PBEsol on HSE06 geometries predicts that Al-site Cd in α-Al₂O₃ (charge 0, spin 1/2, about C1 symmetry, nucleus: O with 3 Al at 1.82 to 1.95 Å and 1 Cd at 2.23 Å, 2.67 Å from the atom with the most spin) (remark: the sign means little, as η is near 1) has an electric quadrupole interaction constant eQV_zz/h of O-17 of 1.55 MHz.
r2SCAN on HSE06 geometries predicts that Rh on Zr's site in monoclinic ZrO2 (space group P21/c) (charge 0, spin 1/2, about C1 symmetry, nucleus: O with 1 Rh at 2.08 Å and 3 Zr at 2.18 to 2.30 Å, 2.08 Å from the atom with the most spin) has an electric quadrupole interaction constant eQV_zz/h of O-17 of -3.61 MHz and a Voronoi spin population of the atom of 0.038 electrons.